Formula & Symmetry & System & Method & Remark & Ionization potential [eV] \\
\hline
Ba₂LaMoO₆ & C2/m, monoclinic & (001) surface plane, outermost layer a half layer of La, subsurface O, from the bulk band edges & r2SCAN+U & The ionisation energy lies outside the usual range, so it may be wrong & 1.57 \\
La(SO₄)Cl & P2₁/c, monoclinic & (100) surface plane, outermost layer O, subsurface SO, from the bulk band edges & HSE06 & - & 9.41 \\
Co₃AsO₈ & C2/m, monoclinic & (001) surface plane, outermost layer a half layer of As, subsurface 3 O, from the bulk band edges & r2SCAN+U & - & 6.87 \\
Bi₅Nb₃O₁₅ & Pnc2, orthorhombic & (100) surface plane, outermost layer a half layer of Bi, subsurface O, from the bulk band edges & r2SCAN+rVV10 & - & 5.54 \\
BaMn₂F₆ & P3̄1m, trigonal & (101̄0) surface plane, outermost layer a half layer of BaF₂, subsurface Mn, from the bulk band edges & r2SCAN+U & - & 5.56 \\
betaII-Li₂ZnSiO₄ & - & (010) surface plane, outermost layer Li₂O₂, subsurface ZnSiO, from the bulk band edges & HSE06 & - & 7.24 \\
ordered Mg₀.₂₅Cd₀.₅Zn₀.₂₅Se & I4̄, tetragonal & (001) surface plane, outermost layer a half layer of CdZn, subsurface 2 Se, from the bulk band edges & HSE06 & - & 6.75 \\
Sr₅Al₂As₆ & Pbam, orthorhombic & (110) surface plane, outermost layer a half layer of Sr, subsurface As, from the bulk band edges & r2SCAN+rVV10 & - & 2.72 \\
Gd₂NiO₄ & I4/mmm, tetragonal & (110) surface plane, outermost layer a half layer of O, subsurface Gd₂NiO₂, from the bulk band edges & HSE06 & - & 5.59 \\
Y₃GaS₆ & Cmc2₁, orthorhombic & (010) surface plane, outermost layer 2 S, subsurface S, from the bulk band edges & r2SCAN & - & 7.14 \\
La(H₂PO₂)₃·H₂O & P1̄, triclinic & (011̄) surface plane, outermost layer H, subsurface H, 2 H, P and O, from the bulk band edges & r2SCAN+rVV10 & - & 6.53 \\
ordered In₀.₁₂₅Ga₀.₈₇₅N & Cm, monoclinic & (021) surface plane, outermost layer Ga₄N₃, subsurface N, from the bulk band edges & r2SCAN & - & 6.00 \\
wurtz-stannite Cu₂HgSiS₄ & - & (110) surface plane, outermost layer HgS, subsurface CuS, from the bulk band edges & r2SCAN & - & 4.99 \\
BaMn₂O(PO₄)₂ & C2, monoclinic & (101̄) surface plane, outermost layer O, subsurface O and O, from the bulk band edges & r2SCAN+U & - & 7.40 \\
3R-LaCuO₂ & - & (022̄1) surface plane, outermost layer a half layer of La, subsurface O, from the bulk band edges & r2SCAN & - & 3.46 \\
C₁₆H₆O₈Zn₂ & C2/c, monoclinic & (110) surface plane, outermost layer O, subsurface O and H, from the bulk band edges & r2SCAN+rVV10 & - & 6.32 \\
TeOF2 & P21 & (10-1) surface, ending in F over F, 2 Te and O, from the bulk band edges & HSE06 & - & 8.67 \\
LuYO₃ & C2, monoclinic & (110) surface plane, outermost layer O, subsurface YO and Y₂O, from the bulk band edges & r2SCAN & - & 4.97 \\
C₁₀H₈O₆Zn & C2/c, monoclinic & (111̄) surface plane, outermost layer O (out of CO), subsurface a half layer of H, a half layer of H, H, H, C (out of CO) and C, from the bulk band edges & r2SCAN+rVV10 & - & 6.43 \\
CaZn₃(CO₃)₄ & R32, rhombohedral & (101̄1) surface plane, outermost layer O, subsurface O and C, from the bulk band edges & r2SCAN & - & 6.69 \\
rhabdophane-type LaPO₄ & - & (112̄0) surface plane, outermost layer a half layer of O, subsurface a half layer of O, a half layer of La₂P₂, a half layer of O, 2 O, a half layer of O and LaP, from the bulk band edges & HSE06 & - & 8.40 \\
BeCdSi₂P₄ & I4̄, tetragonal & (001) surface plane, outermost layer a half layer of P, subsurface CdSi, from the bulk band edges & HSE06 & - & 6.11 \\
Mg₃MoO₆ & R3, rhombohedral & (112̄0) surface plane, outermost layer 2 O, subsurface O, from the bulk band edges & HSE06 & - & 8.35 \\
BaAl2Se4 & Cccm & (010) surface, ending in half a plane of Ba over Se, from the bulk band edges & r2SCAN+rVV10 & - & 4.37 \\
6-MnP₄ & - & (001) surface plane, outermost layer P, subsurface P and Mn, from the bulk band edges & r2SCAN & - & 5.51 \\
V2S3 & P21/m & (10-1) surface, ending in S over S and V, from the bulk band edges & HSE06 & - & 5.94 \\
PbGe(PO₄)₂ & C2/c, monoclinic & (111) surface plane, outermost layer 2 O, subsurface Pb, from the bulk band edges & HSE06 & - & 8.94 \\
MgNiSnO₄ & Imma, orthorhombic & (101) surface plane, outermost layer a half layer of Ni, subsurface Mg, from the bulk band edges & HSE06 & - & 5.00 \\
Al2Se3 & Cc & (010) surface, ending in Al over AlSe3, from the bulk band edges & r2SCAN & - & 5.92 \\
Sr₂Fe₂OSe₂F₂ & I4/mmm, tetragonal & (103) surface plane, outermost layer a half layer of FeO, subsurface Se, from the bulk band edges & r2SCAN & - & 4.11 \\
CdGa₂SnAs₄ & I4̄2m, tetragonal & (110) surface plane, outermost layer a half layer of Ga₂As₂, subsurface CdSnAs₂, from the bulk band edges & r2SCAN+rVV10 & - & 4.56 \\
BaLaCuO₃ & Cmcm, orthorhombic & (100) surface plane, outermost layer BaLaCuO₃, subsurface BaLaCuO₃, from the bulk band edges & r2SCAN & - & 3.48 \\